DFT results

* the reaction Ru(Cp)* → Ru* + (Cp)* on Ru(0001): RPBE//rev-vdW-DF2 (remark: this method puts whole depositions too far uphill) surface reaction energy ΔE, each adsorbate in its own cell 0.59 eV
* chain-C6(ad) → CCCC(ad) + C2(ad) on molybdenum (321), chain-C6: a chain of bare carbon atoms: rev-vdW-DF2 (remark: not checked against measurements) surface reaction energy ΔE, each adsorbate in its own cell -0.60 eV